First-principles data

Formula & Symmetry & Case & Functional & Remark & Result \\
\hline
Al1 Ga1 In2 O6 & R3 & - & DFT-PBE & - & hole eff. mass (directional harmonic avg.) 1.759 m₀ \\
Mg1 S1 Se1 Zn1 & Pmm2 & uniaxial strain ∥ [001]: +2% & PBEsol+SOC & - & hole eff. mass (directional harmonic avg.) 0.407 m₀ \\
Ge1 Si11 & P-4m2 & biaxial ε∥ = +2.4%, (001) plane & DFT (r2SCAN) & - & hole eff. mass (directional harmonic avg.) 0.200 m₀; energy difference ΔE with respect to the unstrained lattice 12.59 meV/atom; mean in-plane stress σ∥ (positive = tensile) 4.058 GPa \\
Ge1 Sc2 Se4 & I-4m2 & - & DFT-PBE & - & hole eff. mass (directional harmonic avg.) 0.497 m₀ \\
O2 Sn1 & P42/nmc & - & optB88-vdW & doubtful & hole eff. mass (directional harmonic avg.) 2.902 m₀ \\
Mo3 S6 Se2 W1 & Cm & at p = 4 GPa & r2SCAN+D3(BJ) & - & hole eff. mass (directional harmonic avg.) 0.653 m₀ \\
La1 O3 Sc1 & C2/c & - & DFT (LDA) & - & hole eff. mass (directional harmonic avg.) 0.852 m₀ \\
O8 Sn3 Ti1 & P2 & - & DFT-PBEsol & doubtful & hole eff. mass (directional harmonic avg.) 3.096 m₀ \\
Mg1 O4 Zn3 & P3m1 & biaxial ε∥ = -1.2%, (0001) plane & RPBE & doubtful: the differences between the cells may be largely numerical noise or rounding & hole eff. mass (directional harmonic avg.) 0.872 m₀ \\
Ge3 N8 Si3 & P-6 & biaxial ε∥ = -2%, (0001) plane & DFT-PBEsol & - & hole eff. mass (directional harmonic avg.) 1.278 m₀; energy difference ΔE with respect to the unstrained lattice 13.67 meV/atom; mean in-plane stress σ∥ (positive = tensile) -9.547 GPa \\
MoSeTe & P-6m2 & P-6m2 order with 7% unlike pairs & GLLB-SC & - & hole eff. mass (directional harmonic avg.) 1.014 m₀ \\
Ba2ZnGe2O7 & P-421m & - & DFT (r2SCAN) & - & hole eff. mass (directional harmonic avg.) 3.086 m₀ \\